Simulation summary

When BaBi2O4 (space group R-3m) is calculated with r2SCAN+rVV10 (remark: has imaginary modes), the minimum phonon frequency (negative if imaginary) is -118 cm^-1, the maximum phonon frequency is 691 cm^-1 and the highest LO phonon frequency at Γ is 691 cm^-1.

When B2O9S2 (space group C2) (calculated at 300 K) is calculated with r2SCAN+rVV10, the median group velocity of heat-carrying phonons along the direction of lowest thermal conductivity is 1.4 km/s and the median lifetime of heat-carrying phonons along the direction of lowest thermal conductivity is 6.0 ps.